Calculated properties

compound  symmetry  functional  highest phonon frequency ω_max [cm-1]  ωLO,max at Γ [cm-1]  mean phonon frequency [cm-1]  Debye temperature from the first moment of the phonon density of states [K]  largest phonon band gap [cm-1]  zero-point energy correction [meV per atom]
ordered Mg0.5Cd0.5S  P-4m2  r²SCAN  405  405  211  404  13  39.2
Ag2HgSiSe2S2  C2  r²SCAN  524  524  169  324  83  31.4